DFT results

Pt₂CoNiCu₄Al₈ [Fmm2] by revPBE -> average DOS within approximately ±0.4 eV of the Fermi level 0.323 states/eV per atom, PtNiCu₂Al₄–PtCoCu₂Al₄ mixing energy (Pmm2 endmembers as reference) 0.565 meV atom⁻¹
hafnium tungsten carbide (Hf₃W₃C₅) [Cm] by LDA -> average DOS within approximately ±0.4 eV of the Fermi level 0.352 states/eV per atom
Fe₈CoNi₇ intermetallic [P2/m], Cu on the Ni site (Cu_Ni) (site 4 of 5), 14.3% Cu substitution by PBEsol -> average DOS within approximately ±0.4 eV of the Fermi level 0.860 states/eV per atom, spin polarisation near the Fermi level -27.60 %, total spin magnetic moment of the cell 25.24 μB, maximum site-projected spin moment 2.539 μB
tantalum tungsten oxide (TaWO₄) [Cmmm] by PBEsol -> average DOS within approximately ±0.4 eV of the Fermi level 0.423 states/eV per atom